Calculated properties

compound; space group; case; functional; remark; result
amorphous In-Ga-Zn oxide (In:Ga:Zn = 2:3:1); -; "In atom (bonded to 6 O; to 5 O without the defect; 3.80 Å from the defect) at an O vacancy (charge +2; the missing O was bonded to 1 In, 1 Ga and 1 Zn; nearest metals Zn at 1.7 Å, Ga at 1.9 Å, In at 2.3 Å, Ga at 3.5 Å and Ga at 3.8 Å)"; LAK on r2SCAN geometries; "such values missed their lab check, which had only other elements; a learned potential made the glass"; quadrupole coupling C_Q of ¹¹⁵In -145 MHz
short-circuited Au(110)/Pca2_1-Hf0.5Zr0.5O2(001)/Au(110) heterostructure; -; idealized single-domain stack with sharp interfaces, ordered alloy film of 8 cation planes, its in-plane lattice imposed on cubic close-packed Au, polarization taken as the change from cubic fluorite; PBEsol with a finer k-mesh on r2SCAN+rVV10 geometries; "the same calculation in HSE06 missed its lab check; the electrode is strained by up to 6.0%; an electrode reconstructed"; "electron barrier (interface that the polarization points away from) 2.75 eV; electron barrier (interface that the polarization points toward) 2.84 eV; hole barrier (interface that the polarization points away from) 1.35 eV; hole barrier (interface that the polarization points toward) 1.27 eV"
wurtzite aluminum nitride; -; pair made of a substitutional Zr impurity at the Al site and a N-site vacancy (ZrAl–VN), charge -1, spin 1/2, about Cs symmetry, nucleus: Al with 3 N at 1.91 to 1.95 Å, 2.75 Å from the atom with the most spin; HSE06; -; "quadrupole coupling eQVzz/h of ²⁷Al -8.00 MHz; field-gradient asymmetry η 0.63; net spin on the atom (in its Voronoi cell) 0.059 electrons; net s spin on the atom (in its PAW sphere) -0.005 electrons; net d spin on the atom (in its PAW sphere) 0.008 electrons"
reaction AlH(CH3)2* → AlH(CH3)* + CH3* on Al-terminated γ-TiAl(110) precovered with 8.8 Cl per nm²; -; 1.37 nm² surface supercell; rev-vdW-DF2; "this method missed its lab check on clean surfaces' barriers; the surface itself rearranges; the layer rearranges into a lower form than its reference; it may split as it lands; the layer has a lower arrangement that the search missed; counts from the reactant's rearranged layer; the top may be too high, as its layer is in a higher form than the reactant's; the search may have missed a lower arrangement of the layer; may include a further rebuilding of the surface; the layer is metastable"; activation barrier from the adsorbed reactant 0.56 eV
Al(CH3)2Cl* → Al(CH3)Cl* + CH3* on CO-precovered (8.5 nm⁻²) Al/Ni-terminated NiAl(110); -; 0.94 nm² surface supercell; optB88-vdW//rev-vdW-DF2; "the same calculation in rev-vdW-DF2 missed its lab check on clean surfaces' barriers; the barrier may be too high, as the path starts above the reactants' lowest state; any barrier to entering the layer is left out"; energy of the transition state relative to the gas-phase reactant -0.04 eV
amorphous In-Ga-Zn oxide (In:Ga:Zn = 1:1:2); -; "O atom (bonded to 1 In and 2 Zn; to 2 In and 2 Zn without the defect; 3.50 Å from the defect) at an O vacancy (charge +2; the missing O was bonded to 1 Ga and 3 Zn; nearest metals Zn at 2.1 Å, Zn at 2.3 Å, Ga at 2.9 Å, Zn at 2.9 Å and Zn at 3.4 Å)"; LAK on r2SCAN geometries; "such values missed their lab check; a learned potential made the glass"; quadrupole coupling C_Q of ¹⁷O 2.67 MHz
a-InGaO (In:Ga = 1:2); -; "O atom (bonded to 2 In and 1 Ga; 2.91 Å from the defect) at an O vacancy (charge 0; the missing O was bonded to 2 In and 1 Ga; nearest metals Ga at 1.5 Å, In at 1.8 Å, In at 2.3 Å, Ga at 3.4 Å and Ga at 3.4 Å)"; r2SCAN; "not checked against measurements; a learned potential made the glass; with the core hole its sign may differ"; "initial-state O 1s binding-energy shift (relative to its element's mean in the defect-free film) -0.34 eV; initial-state O 1s binding-energy shift (relative to the same atom without the defect) -0.14 eV"
Ru(0001) with no preadsorbed species; -; band of the rock of CH3 bonded to three Ru (4 modes per cell) at the reacting site before the step AlMe2* → AlMe* + Me* (earlier: AlMe3 monomer dissociates at its bond to Me), 1.0 nm² supercell; r2SCAN+rVV10; "such values missed their lab check in r2SCAN+rVV10; one Me had left the Al atom beforehand, which the equation doesn't show; other bonds also changed, which the equation doesn't show"; "harmonic wavenumber (intensity-weighted mean) 449 cm-1; harmonic wavenumber with D in place of H 333 cm-1"
a free-standing (101) film of 6 cation layers cut from tetragonal (P42/nmc) Hf0.5Zr0.5O2; -; indexed on a 3.6 × 3.6 × 5.2 Å cell, Hf and Zr in alternate planes, with 2 H2O taken up on each face, doped with 2 Y for Hf and 1 O vacancy per 45 Å² cell, dopants in the outermost cation layer at the face with the higher vacuum level before doping; r2SCAN+rVV10; not checked against measurements; "mean effective coordination number of Y 6.8; mean bond length of Y 2.303 Å; mean Bader charge of Y 2.26 e; shortest distance from Y to Y 3.56 Å; shortest distance from Y to O vacancy 2.03 Å; mean change in the bond vectors far from the dopants 0.01 Å"
HfO2 (amorphous, 6.7 surface F per nm²); -; "surface O atom (bonded to O and 3 Hf; 4.7 Å below the adsorbate-free surface's top heavy atom; one of 2 alike) beside reacted F2 (split into 2 × F (on Hf)), 0.84 nm⁻² coverage"; r2SCAN on r2SCAN+rVV10 geometries; "one small patch, and a learned potential made the glass; the surface is metastable, as it has a lower form; other products may be lower"; "Bader charge of O (ground state) -0.68 e; range of the initial-state O 1s shifts over the like atoms (highest less lowest) 0.31 eV"
zinc-blende GaAs; F-43m; O on As's site next to Sn on Ga's site, charge 0; r2SCAN; "such values missed their lab check; one k-point can split like atoms by about 0.3 eV"; "initial-state As 3d binding-energy shift from the perfect crystal (mean over 3 atoms 3.6 Å from the defect's centre) -0.09 eV; initial-state As 3d binding-energy shift from the perfect crystal (mean over 5 atoms 3.9 Å from the defect's centre) 0.08 eV; initial-state As 3d binding-energy shift from the perfect crystal (mean over 3 atoms 4.6 Å from the defect's centre) -0.02 eV"
gaseous HfF4(NMe3); -; name: tetrafluoro(trimethylamine)hafnium; binary-encounter-Bethe (BEB) theory on G0W0 levels//ωB97X-D3(BJ); not checked against measurements; "total electron-impact ionization cross section at 12 eV 0.0593 Å²; total electron-impact ionization cross section at 15 eV 0.575 Å²; total electron-impact ionization cross section at 20 eV 4.04 Å²; total electron-impact ionization cross section at 30 eV 10.0 Å²; total electron-impact ionization cross section at 50 eV 16.0 Å²; total electron-impact ionization cross section at 70 eV 18.1 Å²"
a-InGaO (In:Ga = 2:1); -; "In atom (bonded to 6 O; 3.81 Å from the defect) at an O vacancy (charge +2; the missing O was bonded to 4 In; nearest metals In at 2.2 Å, In at 2.4 Å, In at 2.6 Å, In at 2.7 Å and In at 3.5 Å)"; LAK on r2SCAN geometries; "such values missed their lab check, which had only other elements; a learned potential made the glass"; quadrupole coupling C_Q of ¹¹⁵In 206 MHz
A-lanthanum oxide; -; pair made of a substitutional Al impurity at the La site and a substitutional N impurity at the O site (AlLa–NO), charge +2, spin 1/2, on the O site with 4 La at a mean 2.39 Å, about C1 symmetry, nucleus: La with 7 O at 2.39 to 2.75 Å, 5.42 Å from the atom with the most spin; r2SCAN on HSE06 geometries; -; net spin on the atom (in its Voronoi cell) 0.002 electrons
gaseous iPrCp; -; name: isopropylcyclopentadienyl radical; binary-encounter-Bethe (BEB) theory on G0W0 levels//ωB97X-D3(BJ); not checked against measurements; "total electron-impact ionization cross section at 70 eV 20.8 Å²; total electron-impact ionization cross section at 100 eV 20.1 Å²; total electron-impact ionization cross section at 200 eV 15.7 Å²; total electron-impact ionization cross section at 500 eV 9.14 Å²; total electron-impact ionization cross section at 1000 eV 5.52 Å²"
rutile TiO2 with 4 Sb for Ti and 1 Ti vacancy in 12 formula units; -; lowest arrangement found, stress-free, space group Pmm2, the ideal rutile cell's axes a ≤ b; LDA; "not checked against measurements; the rutile cell can't hold a distortion that may lower it; the cell is polar, so this may be a frozen ferroelectric's response; undoped rutile TiO2 comes out much too soft; includes local shifts around the defects"; ionic polarization from formal charges 6.4 μC/cm²